transition-state theory on rev-vdW-DF2//r2SCAN+rVV10 gives MoCl5 adsorbed on a full inhibitor layer of 1,2,4-triazole (bound by triazole + NH2* → C2H2N3* + NH3; 3.4 per nm²), less one molecule per cell, on NH$_{2}$/NH-terminated amorphous Si$_{3}$N$_{4}$ (4.3 NH$_{2}$/nm², 4.3 NH/nm²) (simulation cell cross-section 1.16 nm²) (remark: not checked against measurements; one patch of a glass that a learned potential made; the slab has a lower form; with estimated vibrations) an Arrhenius activation energy for molecular desorption (400 °C) of 1.45 eV, a log10 of the first-order rate constant for molecular desorption in s⁻¹ at 250 °C of 4.2, a log10 of the first-order rate constant for molecular desorption in s⁻¹ at 400 °C of 7.3 and a log10 of the first-order rate constant for molecular desorption in s⁻¹ at 550 °C of 9.3.

transition-state theory on r2SCAN+rVV10 predicts that pentakis(dimethylamido)tantalum adsorbed on a full inhibitor layer of bis(dimethylamino)dimethylsilane (bound by SiMe2(NMe2)2 + H* → SiC4H12N* + C2H7N; 2.1 per nm²), less one molecule per cell, on amorphous SiO$_{2}$ with 4.1 OH per 100 Å² of surface (simulation cell cross-section 1.45 nm²) (remark: not checked against measurements; one patch of a glass that a learned potential made; the reference layer relaxed to a lower form; the slab has a lower form; with estimated vibrations) has an Arrhenius activation energy for molecular desorption (250 °C) of 0.73 eV, a log10(A$_{des}$ / s⁻¹) for molecular desorption at 250 °C of 19.6, a log10 of the first-order rate constant for molecular desorption in s⁻¹ at 150 °C of 10.9 and a log10 of the first-order rate constant for molecular desorption in s⁻¹ at 250 °C of 12.6.

transition-state theory on r2SCAN+rVV10 gives bis(dimethylamino)dimethylsilane adsorbed on bare tungsten(110) (simulation cell cross-section 1.13 nm²) an Arrhenius activation energy for molecular desorption (250 °C) of 1.88 eV, a log10(A$_{des}$ / s⁻¹) for molecular desorption at 250 °C of 20.9, a log10 of the first-order rate constant for molecular desorption in s⁻¹ at 150 °C of -1.4, a log10 of the first-order rate constant for molecular desorption in s⁻¹ at 250 °C of 2.9, a log10 of the first-order rate constant for molecular desorption in s⁻¹ at 350 °C of 5.7 and a log10 of the first-order rate constant for molecular desorption in s⁻¹ at 450 °C of 7.8.